hydroxylated m-ZrO2(-111) at a bridging OH coverage of 4.5 nm⁻², Ta atom (in C12H29N3Ta; bonded to 3 N, and to 2 O of the surface) of the adsorbed product of the step O-H* + Ta(NtBu)(NEt2)3 → O-Ta(NtBu)(NEt2)2* + HNEt2, θ = 0.75 nm⁻² by r2SCAN ΔSCF on r2SCAN+rVV10 geometries (remark: its lab check passed, but had no case like this; its calibration, in a metal, may not carry over; the product may have lower forms; less sure for a transition metal in a compound) → Ta 4f7/2 BE (vs. E_vac of the adsorbate-free surface, one-point calibration to experiment) 29.33 eV
structurally distorted (100)-oriented cubic TaN with a bare surface, surface Ta atom (bonded to 5 N, and to N of the adsorbate; 0.5 Å below the adsorbate-free surface's top heavy atom; one of 3 alike) beside intact adsorbed Zr(NEtMe)4, θ = 0.65 nm⁻² by PBEsol ΔSCF on r2SCAN+rVV10 geometries (remark: its lab check passed, but had no case like this; the thin slab distorts; the surface is metastable, as it has a lower form; the slab is probably too thin, so it may be 0.4 eV off; its calibration, in a metal, may not carry over) → Ta 4f7/2 BE (vs. EF, one-point calibration to experiment) 23.78 eV
Ta(110) (clean surface), surface Ta atom (bonded to 10 Ta, and to Cl of the adsorbate; level with the adsorbate-free surface's top heavy atom; one of 3 alike) beside intact adsorbed SiMe3Cl, θ = 0.81 nm⁻² by RPBE ΔSCF on r2SCAN+rVV10 geometries (remark: its lab check passed, but had no case like this; at best metastable, as a reacted form is lower) → Ta 4f7/2 BE (vs. EF, one-point calibration to experiment) 22.00 eV, EB(Ta 4f7/2) − EB(substrate Ta 4f7/2) 0.44 eV
SiO2(101) (α-cristobalite, single SiOH: 4.9 nm⁻²), Ta atom (in C8H24N4O3Ta; bonded to 4 N and O, and to O of the surface) of the adsorbed product of the step O-Ta(NMe2)4* + O3 → O-Ta(NMe2)3(NMeCH2-OOOH)* (earlier: Ta(NMe2)5 binds at O-H and loses NMe2 as HNMe2), θ = 0.61 nm⁻² by PBEsol ΔSCF on r2SCAN+rVV10 geometries (remark: its lab check passed, but had no case like this; its calibration, in a metal, may not carry over; the product may have lower forms; less sure for a transition metal in a compound) → Ta 4f7/2 BE (vs. E_vac of the adsorbate-free surface, one-point calibration to experiment) 30.08 eV
hydroxyl-covered hexagonal La2O3(0001) bearing 10.0 OH groups per square nanometer, Ta atom (in C8H20N2OTa; bonded to 2 N and O, and to 2 O of the surface) of the adsorbed product of the step O-Ta(NtBu)(NEt2)2* + H2O → O-Ta(NtBu)(NEt2)(OH)* + HNEt2 (earlier: Ta(NtBu)(NEt2)3 binds at O-H and loses NEt2 as HNEt2), θ = 0.83 nm⁻² by PBEsol ΔSCF on r2SCAN+rVV10 geometries (remark: its lab check passed, but had no case like this; one of several forms of this termination; the surface is metastable, as it has a lower form; its calibration, in a metal, may not carry over; the product may have lower forms; a little less sure, as it converged slowly; less sure for a transition metal in a compound) → Ta 4f7/2 BE (vs. E_vac of the adsorbate-free surface, one-point calibration to experiment) 27.63 eV